Calculated properties

Task: estimate the DFT (PBEsol) result for ordered InAs<sub>0.75</sub>Sb<sub>0.25</sub> (R3m) ((0001) biaxial strain, ε<sub>∥</sub> = -1.5%, ε<sub>⊥</sub> = 0) (remark: without LO-TO splitting).
Answer: ω<sub>max</sub>(Γ) 221 cm⁻¹

Q: What does DFT-LDA give for Ba<sub>2</sub>ZnSeO<sub>6</sub> (Fm-3m) ((001)-plane biaxial strain: +2.4%)?
A: The E(ε) − E(0) is 5.619 meV/atom and the half-trace of the in-plane stress tensor (compression negative) is 3.082 GPa.

Task: estimate the DFT (PBEsol) result for KLaGe<sub>2</sub>O<sub>6</sub> (Imm2).
Answer: computed minimum direct band gap 0.794 eV

Task: estimate the DFT-LDA result for Na<sub>2</sub>CdSTe (P3m1).
Answer: computed minimum direct band gap 1.157 eV

Q: What does rVV10 give for SiS<sub>2</sub> (P2<sub>1</sub>/c)?
A: The lowest zone-center optical phonon frequency (negative if imaginary) is 80.09 cm⁻¹.

Task: estimate the DFT-LDA result for MgZnTl<sub>2</sub>F<sub>6</sub> (Fm-3m).
Answer: formation energy -2.6 eV per atom

Q: What does DFT (PBEsol) give for ZnIn<sub>2</sub>Se<sub>4</sub> (P-42m)?
A: The average electron effective mass is 0.11 m₀.

Task: estimate the r2SCAN meta-GGA result for CaY<sub>3</sub>Pt<sub>4</sub>Zn<sub>2</sub> (C2).
Answer: mass per unit volume 9.825 g/cm³, average nearest-neighbour interatomic distance 2.734 angstrom, lattice parameter a 7.145 angstrom, b 8.381 angstrom, c-axis length 7.148 angstrom and angle β between the conventional lattice vectors a and c 105.9 degrees